compound & case & functional & remark & result \\
\hline
SiH2(NEt2)2 adsorbed on β-Si3N4(0001) with 6.0 OH and 6.0 NH per nm² & undissociated, 0.67 molecules/nm² & RPBE-D3//r2SCAN+rVV10 & not checked against measurements; the surface is metastable, as it has a lower form & adsorption energy (negative if bound) -0.82 eV \\
incoming Cl atom adsorbed on Mo(110) with 5.3 Cl per nm² already on the surface & surface cell area 1.12 nm² & optB88-vdW//rev-vdW-DF2 & the same calculation in rev-vdW-DF2 missed its lab check on clean surfaces; the layer rearranges into a higher form than its reference, and a lower one may exist & adsorption energy (negative if bound) -3.84 eV; change in adsorption energy from the clean surface (positive if weaker) 0.53 eV \\